LuNiSi₂ (Cmcm) by r2SCAN -> B0 138 GPa
YPaSe₄ (P2/m) by r²SCAN+rVV10 -> volume 30 A^3/atom
RbUS₂ (R3̄m) by PBE -> largest local moment 2.38 Bohr magnetons, saturation magnetization 0.00 T, absolute spin polarisation at the Fermi level 0.0 %, energy change from FM to the most stable non-FM ordering -1 meV per magnetic atom
Li₂AuAs (Cmcm) by HSEsol -> volume 17 A^3/atom
SiAs₂S₅ (C2) by r²SCAN+rVV10 -> heat of formation -0.3 eV atom⁻¹
orthorhombic ε-gallium(III) oxide by r2SCAN -> theoretical direct band gap 3.16 eV; vs expt.: smallest direct gap 4.9 eV (ε (κ))
ferrous fluoride (C2/m) by r²SCAN+U -> calculated density 4.06 g/cm³; vs expt.: FeF2 (rutile, P42/mnm): density 4.28 g/cm³
CdB2O4 (P21/c) by HSE06 -> theoretical direct band gap 5.16 eV